Computed values

r2SCAN gives tetragonal CdZnTe2(110) (space group I-42d) a surface formation energy of 0.29 J/m2.

r2SCAN predicts that monoclinic CaScHf3N5(301) (space group C2/m) has a surface formation energy of 1.44 J/m2.

r2SCAN gives rhombohedral Nb6Ni16Ge3As4(10-11) (space group R-3m) (NM calculation) a surface formation energy of 1.71 J/m2.

r2SCAN gives orthorhombic Pt2CuB(110) (space group Immm) a surface formation energy of 1.48 J/m2.

r2SCAN gives the (01-18) surface of SrCaTiGeO6 (space group R3) a surface formation energy of 1.22 J/m2.

r2SCAN+rVV10 predicts that rhombohedral CaGa15Sb15Te(10-11) (space group R3m) has a surface formation energy of 0.62 J/m2.

Experimentally, V (bcc, Im-3m) has a mean surface energy of 2.5 J/m². r2SCAN gives bcc V(411) a surface formation energy of 2.84 J/m2.

r2SCAN+rVV10 predicts that rhombohedral LiBiTeSe(0001) (space group R3m) has a surface formation energy of 0.35 J/m2.

r2SCAN gives the (105) surface of SmTc2Si2 (space group I4/mmm) a surface formation energy of 1.80 J/m2.

r2SCAN gives tetragonal Al2WO6(110) (space group P4_2/mnm) a surface formation energy of 1.00 J/m2.

r2SCAN gives orthorhombic RbNaGe2O5(100) (space group Pna2_1) (remark: perhaps lowered by a distortion) a surface formation energy of 0.87 J/m2.

r2SCAN+rVV10 gives monoclinic Cu2SiSe3(111) (space group Cc) (remark: may be polar) a surface formation energy of 0.59 J/m2.

r2SCAN gives orthorhombic HfNiAl(301) (space group Imma) (NM calculation) a surface formation energy of 2.22 J/m2.

r2SCAN predicts that tetragonal K2CeHgF8(001) (space group P4/n) has a surface formation energy of 0.43 J/m2.

r2SCAN gives the (0001) surface of CsLa3P2Se2 (space group R-3m) (remark: may be polar) a surface formation energy of 0.89 J/m2.

r2SCAN gives the (11-20) surface of KSr2Ca2N2ClF2 (space group R3m) a surface formation energy of 0.81 J/m2.

r2SCAN gives tetragonal BaCaPd4Si4(103) (space group P4/mmm) a surface formation energy of 0.89 J/m2.

r2SCAN predicts that the (001) surface of RbTlTi2O5 (space group P21/c) has a surface formation energy of 0.18 J/m2.

r2SCAN+rVV10 gives the (001) surface of Ba2SrIn2Se6 (space group C2/m) a surface formation energy of 0.45 J/m2.

r2SCAN gives orthorhombic BeTiN2(010) (space group Pna2_1) a surface formation energy of 1.71 J/m2.

r2SCAN predicts that tetragonal Cs2NaYBr6(114) (space group I4/m) has a surface formation energy of 0.21 J/m2.

r2SCAN gives cubic PtAlSi(110) (space group F-43m) a surface formation energy of 1.52 J/m2.

r2SCAN predicts that orthorhombic Ta10Ni2Rh3(001) (space group Pnnm) (NM calculation) has a surface formation energy of 2.73 J/m2.

r2SCAN gives the (0001) surface of Ta2Ga2C (space group P63/mmc) a surface formation energy of 1.75 J/m2.

r2SCAN+rVV10 gives the (001) surface of CaPbS2 (space group P4/mmm) a surface formation energy of 0.47 J/m2.

r2SCAN+rVV10 gives the (110) surface of MgBeSi2N4 (space group Pc) (remark: may be polar) a surface formation energy of 2.35 J/m2.

r2SCAN+rVV10 gives the (0001) surface of CsTh2AsP2 (space group P-3m1) a surface formation energy of 0.51 J/m2.

r2SCAN predicts that orthorhombic HfTa2C2(311) (space group Fddd) has a surface formation energy of 2.90 J/m2.

r2SCAN gives triclinic Y11AgNb3ReO28(011) (space group P1) a surface formation energy of 0.86 J/m2.

r2SCAN predicts that the (112) surface of Ta3VP4 (space group Pmm2) has a surface formation energy of 2.27 J/m2.

r2SCAN+rVV10 gives monoclinic Al2Te3(11-2) (space group Cc) a surface formation energy of 0.51 J/m2.

r2SCAN+U+rVV10 gives rhombohedral Ag2CoO2(0001) (space group R-3m) (NM calculation) (remark: perhaps lowered by a distortion) a surface formation energy of 1.63 J/m2.